Relaxed structures from a DFT study of interstitial Li at the As core of the 90° Shockley partial in BAs (F-43m)

They can include metastable forms and reference structures, such as a clean host or a free molecule. Learned potentials proposed many of the starting structures, and made any amorphous part.

The defect in the dipole's cell (As288B288Li, charge -1), relaxed in r2SCAN:
577
Lattice="16.5858 -16.6472 0.0114 18.557 16.6472 -0.0169 0 0 13.5337" pbc="T T T"
As 17.337 -14.207 0.028
B 19.246 -13.498 0.026
As 13.296 -11.436 0.019
As 19.154 -11.428 0.018
B 15.247 -10.735 0.02
B 21.068 -10.71 0.011
As 9.278 -8.686 0.016
As 15.205 -8.655 0.015
As 21.033 -8.66 0.008
B 17.162 -7.966 0.014
As 17.176 -5.89 0.013
As 22.965 -5.943 0.001
B 24.901 -5.314 0.017
B 7.256 -5.173 0.01
B 13.261 -5.177 0.009
B 19.136 -5.203 0.01
As 24.921 -3.295 0.018
As 30.629 -3.2 0.015
As 7.19 -3.08 0.004
As 13.338 -3.089 0.01
As 19.213 -3.13 0.011
B 26.833 -2.626 0.036
B 3.216 -2.43 0.026
B 15.351 -2.416 0.01
B 21.176 -2.446 0.003
As 32.338 -0.373 0.01
As 15.565 -0.341 0.024
B 30.387 0.282 0.035
B 1 0.353 0.04
B 17.546 0.35 0.007
As 17.783 2.423 0.01
As 30.05 2.407 0.004
As 6.494 2.487 0.007
As 12.061 2.554 0.024
B 25.785 3.002 -0.001
B 19.772 3.117 0.008
B 31.983 3.138 0.016
B 13.997 3.18 0.009
As 25.835 5.123 -0.001
As 14.073 5.23 0.007
As 19.882 5.192 0.007
B 27.835 5.834 0.002
B 16.016 5.906 0.005
B 21.866 5.874 0.008
As 16.049 7.967 0.005
As 21.901 7.959 0.006
B 12.187 8.647 0.007
B 17.99 8.662 0.003
B 23.872 8.651 0.007
As 12.175 10.689 0.016
As 17.973 10.733 0.003
As 23.858 10.748 0.003
B 14.096 11.392 -0.001
B 19.912 11.432 0.003
As 19.839 13.508 0.005
B 15.936 14.185 0.002
As 2.998 -0.339 0.069
B 6.746 0.392 0.079
B 11.601 0.571 0.298
Li 28.187 0.946 0.515
B 9.95 0.565 0.993
As 9.327 2.542 1.526
B 10.279 -5.127 1.65
As 10.302 -3.008 1.591
B 7.364 5.967 1.643
As 14.429 -14.217 1.724
B 16.348 -13.5 1.72
As 16.244 -11.428 1.712
As 22.042 -11.398 1.694
B 12.262 -10.784 1.711
B 18.177 -10.731 1.709
As 12.237 -8.673 1.701
As 18.137 -8.66 1.705
As 23.93 -8.65 1.677
B 8.288 -7.969 1.708
B 14.212 -7.97 1.708
B 20.076 -7.965 1.701
B 25.875 -8.005 1.694
As 25.871 -5.979 1.7
As 14.227 -5.876 1.708
As 20.088 -5.901 1.701
As 8.289 -5.842 1.697
B 27.792 -5.282 1.723
B 16.209 -5.195 1.707
B 22.034 -5.226 1.694
As 22.094 -3.159 1.696
As 27.785 -3.237 1.737
As 4.245 -3.104 1.72
As 16.287 -3.115 1.711
B 24.043 -2.507 1.698
B 29.695 -2.537 1.716
B 6.2 -2.367 1.731
B 12.383 -2.355 1.684
B 18.273 -2.428 1.705
As 18.449 -0.352 1.709
As 24.15 -0.411 1.684
B 20.431 0.339 1.692
B 33.253 0.344 1.702
B 14.688 0.365 1.728
As 14.894 2.441 1.703
As 20.721 2.408 1.699
As 3.646 2.453 1.711
B 28.901 2.988 1.712
B 16.855 3.127 1.703
B 22.76 3.077 1.697
B 5.521 3.194 1.69
B 11.177 3.308 1.684
As 28.83 5.116 1.697
As 16.96 5.199 1.698
As 22.847 5.165 1.699
As 11.203 5.311 1.69
B 24.852 5.825 1.708
B 13.139 5.94 1.695
B 18.922 5.892 1.698
As 24.874 7.948 1.699
As 13.156 7.978 1.697
As 18.961 7.968 1.696
B 15.087 8.662 1.695
B 20.921 8.662 1.696
As 15.069 10.718 1.695
As 20.908 10.746 1.696
B 16.992 11.423 1.694
B 22.863 11.455 1.696
As 16.921 13.491 1.693
B 18.833 14.2 1.694
As 18.631 16.292 1.701
As 29.475 -0.509 1.757
As 12.724 -0.283 1.768
B 26.162 0.253 1.792
B 3.972 0.374 1.773
As 26.664 2.323 1.757
As 6.038 -0.267 1.87
As 9.845 -0.238 3.029
B 8.35 3.278 3.249
B 9.403 -2.3 3.291
As 8.331 5.3 3.313
As 17.343 -14.205 3.412
B 19.25 -13.491 3.411
As 13.294 -11.447 3.401
As 19.156 -11.425 3.401
B 15.244 -10.739 3.401
B 21.075 -10.72 3.392
As 9.278 -8.688 3.397
As 15.206 -8.66 3.398
As 21.039 -8.664 3.39
B 11.249 -7.957 3.387
B 17.162 -7.968 3.396
B 22.969 -7.979 3.375
As 17.178 -5.893 3.396
As 22.97 -5.94 3.383
As 11.255 -5.837 3.37
B 24.912 -5.312 3.382
B 13.249 -5.161 3.4
B 19.137 -5.204 3.393
B 7.307 -5.113 3.398
As 24.926 -3.291 3.383
As 30.646 -3.204 3.403
As 13.305 -3.065 3.409
As 19.215 -3.132 3.393
As 7.297 -2.975 3.394
B 3.2 -2.434 3.404
B 15.333 -2.408 3.408
B 21.176 -2.448 3.389
As 21.328 -0.373 3.384
As 32.365 -0.369 3.404
As 2.979 -0.341 3.42
As 15.539 -0.333 3.447
B 23.28 0.291 3.373
B 30.412 0.299 3.371
B 1.007 0.355 3.401
B 11.787 0.396 3.443
B 17.54 0.352 3.421
As 17.785 2.425 3.397
As 23.692 2.352 3.417
As 30.008 2.365 3.388
As 12.024 2.482 3.372
As 6.471 2.557 3.396
B 13.972 3.144 3.391
B 19.776 3.118 3.392
B 31.948 3.125 3.386
As 25.838 5.12 3.425
As 14.06 5.21 3.385
As 19.886 5.196 3.389
B 27.838 5.831 3.396
B 16.009 5.893 3.388
B 21.872 5.88 3.388
B 10.251 5.971 3.375
As 10.252 7.995 3.384
As 16.044 7.958 3.385
As 21.91 7.971 3.386
B 12.191 8.652 3.388
B 17.987 8.656 3.387
B 23.887 8.67 3.387
As 12.183 10.69 3.394
As 17.971 10.728 3.385
As 23.885 10.783 3.383
B 14.104 11.39 3.394
B 19.908 11.428 3.386
As 19.832 13.503 3.385
B 15.95 14.186 3.388
B 26.828 -2.591 3.457
B 25.792 2.996 3.482
As 26.572 -0.588 3.68
B 6.927 0.562 3.696
B 8.57 0.557 4.404
As 24.261 -0.555 4.933
As 9.189 2.522 4.927
As 10.289 -3.008 5.042
B 7.372 5.957 5.029
As 14.415 -14.22 5.102
B 16.34 -13.504 5.103
As 16.24 -11.431 5.096
As 22.04 -11.388 5.092
B 12.285 -10.751 5.09
B 18.175 -10.733 5.093
As 12.253 -8.656 5.08
As 18.136 -8.663 5.089
As 23.937 -8.649 5.063
B 8.287 -7.971 5.089
B 14.221 -7.96 5.087
B 20.075 -7.969 5.083
B 25.873 -7.982 5.082
As 25.873 -5.951 5.087
As 14.236 -5.874 5.085
As 20.087 -5.908 5.083
As 8.288 -5.847 5.086
B 27.81 -5.299 5.101
B 16.216 -5.194 5.087
B 22.031 -5.236 5.075
B 10.273 -5.128 5.067
As 27.803 -3.267 5.118
As 22.086 -3.185 5.076
As 4.225 -3.123 5.088
As 16.3 -3.117 5.089
B 24.028 -2.567 5.065
B 29.673 -2.503 5.081
B 6.159 -2.37 5.084
B 18.286 -2.426 5.087
B 12.334 -2.349 5.122
As 18.48 -0.352 5.098
As 29.54 -0.405 5.055
B 20.457 0.344 5.083
B 33.289 0.346 5.086
B 3.851 0.37 5.127
As 26.997 2.334 5.137
As 14.878 2.441 5.093
As 20.719 2.415 5.087
As 3.643 2.46 5.093
B 16.851 3.123 5.087
B 22.738 3.095 5.087
B 28.968 3.08 5.089
B 5.525 3.215 5.093
B 11.127 3.178 5.059
As 11.175 5.237 5.061
As 16.958 5.198 5.082
As 22.841 5.178 5.083
As 28.884 5.167 5.081
B 13.118 5.905 5.075
B 18.922 5.889 5.081
B 24.841 5.855 5.093
As 13.145 7.956 5.076
As 18.961 7.964 5.079
As 24.869 7.962 5.082
B 15.084 8.642 5.077
B 20.92 8.656 5.079
As 15.073 10.696 5.075
As 20.904 10.738 5.077
B 16.994 11.417 5.078
B 22.855 11.442 5.075
As 16.931 13.488 5.077
B 18.845 14.2 5.082
As 18.669 16.295 5.091
As 5.802 -0.287 5.175
As 12.491 -0.259 5.245
B 27.569 0.293 5.226
B 14.569 0.372 5.151
As 8.676 -0.267 6.407
B 9.134 -2.33 6.666
As 21.423 -0.377 6.737
B 23.464 0.299 6.707
B 30.425 0.295 6.743
As 23.747 2.366 6.744
B 8.347 3.258 6.661
As 8.322 5.285 6.716
B 10.249 5.95 6.749
As 17.341 -14.205 6.799
B 19.249 -13.494 6.795
As 13.291 -11.444 6.785
As 19.159 -11.422 6.785
B 15.243 -10.738 6.787
B 21.074 -10.701 6.779
As 9.281 -8.682 6.782
As 15.205 -8.656 6.782
As 21.043 -8.647 6.775
B 11.255 -7.965 6.769
B 17.163 -7.965 6.781
B 22.978 -7.961 6.758
As 11.27 -5.857 6.751
As 17.179 -5.889 6.78
As 22.988 -5.912 6.767
B 24.933 -5.257 6.779
B 7.255 -5.172 6.777
B 13.262 -5.176 6.776
B 19.142 -5.201 6.776
As 24.968 -3.206 6.785
As 30.646 -3.22 6.76
As 7.19 -3.079 6.771
As 13.339 -3.089 6.778
As 19.224 -3.127 6.778
B 26.913 -2.586 6.831
B 3.219 -2.43 6.797
B 15.352 -2.415 6.779
B 21.196 -2.447 6.768
As 32.373 -0.375 6.766
As 3.006 -0.338 6.846
As 15.569 -0.34 6.794
B 1.017 0.354 6.82
B 6.745 0.393 6.847
B 17.555 0.351 6.78
As 17.786 2.424 6.78
As 30.006 2.369 6.784
As 6.494 2.488 6.775
As 12.06 2.554 6.79
B 25.826 3.013 6.776
B 19.777 3.116 6.778
B 31.946 3.125 6.782
B 13.995 3.181 6.775
As 25.848 5.129 6.768
As 14.072 5.231 6.772
As 19.884 5.192 6.775
B 27.841 5.841 6.767
B 16.015 5.906 6.773
B 21.868 5.873 6.776
As 10.25 7.981 6.755
As 16.049 7.966 6.772
As 21.902 7.96 6.773
B 12.191 8.638 6.769
B 17.991 8.661 6.771
B 23.872 8.653 6.774
As 12.184 10.673 6.776
As 17.975 10.732 6.771
As 23.857 10.75 6.77
B 14.105 11.377 6.759
B 19.914 11.432 6.772
As 19.841 13.507 6.775
B 15.948 14.179 6.764
As 27.221 -0.586 7.065
B 11.6 0.57 7.065
B 9.949 0.565 7.76
As 29.481 -0.553 8.334
As 9.326 2.541 8.293
As 23.932 -8.647 8.443
B 10.279 -5.126 8.416
As 10.302 -3.007 8.357
B 7.364 5.969 8.409
As 14.416 -14.217 8.484
B 16.341 -13.501 8.486
As 16.242 -11.429 8.478
As 22.043 -11.396 8.461
B 12.259 -10.784 8.474
B 18.177 -10.73 8.475
As 12.237 -8.673 8.466
As 18.139 -8.658 8.471
B 8.289 -7.965 8.473
B 14.212 -7.969 8.474
B 20.08 -7.96 8.468
B 25.873 -8 8.458
As 25.871 -5.971 8.465
As 14.229 -5.875 8.474
As 20.096 -5.895 8.467
As 8.289 -5.84 8.463
B 27.807 -5.33 8.492
B 16.211 -5.194 8.473
B 22.045 -5.214 8.461
As 27.808 -3.31 8.52
As 4.245 -3.105 8.489
As 16.293 -3.113 8.477
As 22.116 -3.147 8.464
B 29.704 -2.579 8.458
B 24.07 -2.486 8.474
B 6.201 -2.367 8.499
B 12.384 -2.354 8.45
B 18.284 -2.427 8.47
As 18.483 -0.353 8.468
As 24.244 -0.403 8.453
As 12.724 -0.283 8.535
B 20.492 0.338 8.451
B 33.241 0.343 8.469
B 3.977 0.375 8.545
B 14.687 0.366 8.493
As 26.742 2.313 8.505
As 14.893 2.443 8.469
As 20.741 2.408 8.462
As 3.648 2.454 8.479
B 28.876 2.978 8.465
B 16.855 3.128 8.47
B 22.78 3.07 8.462
B 5.522 3.195 8.457
B 11.176 3.307 8.451
As 28.831 5.116 8.459
As 16.959 5.2 8.465
As 22.855 5.162 8.462
As 11.203 5.31 8.457
B 24.857 5.832 8.471
B 13.139 5.938 8.461
B 18.922 5.893 8.465
As 13.157 7.974 8.464
As 18.961 7.968 8.464
As 24.875 7.952 8.464
B 15.087 8.66 8.463
B 20.921 8.662 8.463
As 15.069 10.716 8.464
As 20.908 10.745 8.464
B 16.992 11.42 8.462
B 22.863 11.455 8.464
As 16.919 13.487 8.461
B 18.831 14.199 8.464
As 18.627 16.291 8.476
As 6.04 -0.267 8.64
B 26.221 0.286 8.581
As 9.844 -0.238 9.795
B 8.351 3.278 10.016
B 22.969 -7.977 10.142
As 11.256 -5.836 10.136
B 9.403 -2.3 10.058
As 32.285 -0.381 10.13
B 30.252 0.3 10.123
As 29.973 2.375 10.143
As 12.023 2.483 10.139
B 31.931 3.115 10.149
As 8.331 5.299 10.079
B 10.25 5.969 10.14
As 10.25 7.992 10.148
As 17.34 -14.206 10.176
B 19.248 -13.491 10.177
As 13.285 -11.451 10.165
As 19.156 -11.425 10.167
B 15.239 -10.744 10.167
B 21.074 -10.719 10.159
As 9.279 -8.684 10.162
As 15.204 -8.662 10.163
As 21.039 -8.663 10.157
B 11.249 -7.955 10.153
B 17.162 -7.969 10.162
As 17.18 -5.892 10.161
As 22.972 -5.936 10.152
B 24.911 -5.303 10.152
B 13.25 -5.16 10.166
B 19.141 -5.201 10.158
B 7.308 -5.113 10.165
As 24.937 -3.277 10.16
As 30.632 -3.202 10.179
As 13.306 -3.064 10.175
As 19.223 -3.129 10.158
As 7.298 -2.976 10.161
B 26.852 -2.602 10.203
B 3.198 -2.435 10.172
B 15.335 -2.408 10.171
B 21.189 -2.444 10.156
As 21.377 -0.37 10.162
As 2.976 -0.342 10.189
As 15.544 -0.333 10.206
B 23.353 0.291 10.162
B 1 0.354 10.17
B 11.786 0.396 10.209
B 17.55 0.352 10.176
As 17.789 2.425 10.159
As 23.715 2.355 10.184
As 6.472 2.556 10.163
B 25.805 3.011 10.206
B 13.971 3.145 10.158
B 19.78 3.115 10.152
As 25.841 5.127 10.184
As 14.06 5.211 10.154
As 19.888 5.194 10.153
B 27.838 5.838 10.156
B 16.008 5.894 10.156
B 21.874 5.877 10.152
As 16.042 7.96 10.155
As 21.911 7.969 10.151
B 12.193 8.639 10.159
B 17.985 8.657 10.155
B 23.887 8.671 10.153
As 12.184 10.669 10.17
As 17.969 10.729 10.154
As 23.885 10.782 10.151
B 14.096 11.389 10.162
B 19.906 11.427 10.154
As 19.828 13.502 10.153
B 15.935 14.182 10.152
As 26.598 -0.59 10.365
B 6.929 0.561 10.464
B 8.572 0.557 11.171
As 9.19 2.523 11.694
As 12.252 -8.656 11.846
As 23.933 -8.655 11.829
B 20.072 -7.972 11.849
B 25.87 -7.99 11.847
As 20.083 -5.911 11.85
B 22.025 -5.239 11.845
B 10.273 -5.128 11.834
As 22.08 -3.185 11.848
As 10.29 -3.008 11.808
B 18.285 -2.426 11.85
As 24.25 -0.551 11.836
B 20.448 0.344 11.841
B 33.223 0.341 11.84
As 20.715 2.414 11.847
B 16.852 3.122 11.85
B 22.732 3.095 11.846
B 28.959 3.091 11.85
B 11.127 3.179 11.826
As 11.174 5.238 11.828
As 16.958 5.197 11.848
As 22.84 5.177 11.848
As 28.878 5.175 11.845
B 13.118 5.905 11.845
B 18.922 5.888 11.846
B 7.37 5.953 11.795
As 13.143 7.955 11.849
As 18.96 7.964 11.845
As 24.868 7.961 11.848
B 15.08 8.646 11.846
B 20.92 8.655 11.845
As 15.066 10.704 11.848
As 20.904 10.737 11.843
B 16.988 11.421 11.845
B 22.855 11.441 11.842
As 16.919 13.493 11.846
B 18.835 14.2 11.846
As 18.634 16.291 11.842
As 14.408 -14.222 11.858
B 16.337 -13.507 11.865
As 16.237 -11.433 11.86
As 22.038 -11.391 11.858
B 12.283 -10.751 11.856
B 18.172 -10.736 11.859
As 18.133 -8.665 11.855
B 8.286 -7.972 11.856
B 14.221 -7.961 11.853
As 25.864 -5.963 11.853
As 14.235 -5.874 11.851
As 8.289 -5.848 11.853
B 27.8 -5.306 11.867
B 16.216 -5.194 11.852
As 27.781 -3.278 11.883
As 4.225 -3.124 11.854
As 16.299 -3.117 11.853
B 24.023 -2.576 11.852
B 29.646 -2.508 11.867
B 6.159 -2.371 11.851
B 12.335 -2.349 11.888
As 18.477 -0.351 11.855
As 29.46 -0.422 11.864
As 5.802 -0.288 11.942
B 27.505 0.282 11.926
B 3.851 0.37 11.892
B 14.571 0.372 11.913
As 26.977 2.345 11.875
As 14.879 2.441 11.858
As 3.642 2.459 11.858
B 5.524 3.213 11.859
B 24.839 5.854 11.854
As 12.492 -0.259 12.009
As 8.677 -0.267 13.174
B 9.135 -2.33 13.433
B 8.347 3.258 13.428
B 11.254 -7.968 13.536
B 22.964 -7.981 13.525
As 11.269 -5.859 13.518
As 26.497 -0.637 13.474
As 21.349 -0.37 13.526
B 23.327 0.292 13.494
As 23.696 2.353 13.514
As 8.322 5.284 13.483
B 10.249 5.949 13.516
As 10.249 7.98 13.522
